Simulation summary

| Formula | Symmetry | System | Method | Result |
|---|---|---|---|---|
| Zr5GaSn3 | P63/mcm | (0001) surface | r2SCAN | surface energy σ 1.7 J m-2 |
| Au4GeO4 | P42/n, tetragonal | - | r2SCAN | ρ 10.86 g/cm³; decomposition energy ΔE_d (compound minus competing phases) 190 meV per atom; cohesive energy E_c 3.68 eV per atom |